Calculated properties

GGA-PBE run on Co₂NiPt (No. 139) (remark: doubtful) finished: lattice constant c = 7.429 Å